Calculated properties

Q: What does r²SCAN give for CrB-type YGe?
A: The density of states within about 0.2 eV of the Fermi level is 0.454 states/eV per atom and the mean Fermi velocity is 5.127 10⁵ m/s.

Q: What does PET-MAD-S 1.6 (machine-learned potential) give for Tl2SeI4 (I4/mmm)?
A: The lowest optical phonon at the zone centre (negative if imaginary) is 31.72 cm⁻¹.

Task: estimate the rev-vdW-DF2 result for InBiSb2Ga2Te9 (Cm) (remark: doubtful: the cell and its end members may not have kept one structure).
Answer: energy of mixing from Bi2Sb2Ga2Te9 and In2Sb2Ga2Te9 in the C2/m structure 9.564 meV/atom

Q: What does OFR2 give for pyrite-type IrO2?
A: The density of states within about 0.4 eV of the Fermi level is 0.625 states/eV per atom.

Q: What does optB88-vdW give for the neutral carbon self-interstitial (C(i)) in Ti5NbCN5 (P3m1) (48-atom host supercell)?
A: The density of states within about 0.4 eV of the Fermi level is 0.388 states/eV per atom.

Q: What does MVS give for the (110) facet of Mg4Ag5Sn (P4/mmm) (9.6 Å thick)?
A: The work function is 4.08 eV.

Q: What does r2SCAN+rVV10 give for RhPt2 (I4_1/amd)?
A: The density of states within about 0.4 eV of the Fermi level is 1.559 states/eV per atom.

Q: What does HSE06 give for CsRbOsO4 (I-4)?
A: The lattice constant a is 6.742 Å, the lattice constant c is 8.552 Å, the density is 4.038 g/cm³, the mean distance to the nearest neighbour is 2.100 Å and the shortest distance between two atoms is 1.763 Å.

Task: estimate the HSE06 result for CoPdSi (P4/nmm).
Answer: density of states within about 0.4 eV of the Fermi level 0.397 states/eV per atom

Task: estimate the r²SCAN result for a substitutional tantalum impurity at the vanadium site (Ta(V)) in VFe4AlSi2 (R-3m) (1-in-4 replacement).
Answer: lattice constant a 3.943 Å, lattice constant c 19.36 Å, mean distance from the doped site to its 8 nearest neighbours 2.448 Å and change in volume per atom 1.671 %

Task: estimate the BEEF-vdW result for a neutral nickel vacancy defect (Vac(Ni)) (next to 4 Fe, 4 Ni and 4 Pt) in Fe3Pt2Ni3 (Pmmm) (32-atom supercell, referenced to the pure elements) (remark: doubtful: it includes the strain energy of another functional's geometry).
Answer: defect formation energy 1.33 eV

Task: estimate the HSE06 result for the (110) facet of ordered TiIn0.8Ga0.2 (P4/mmm) (6.2 Å thick).
Answer: calculated band gap 0.00 eV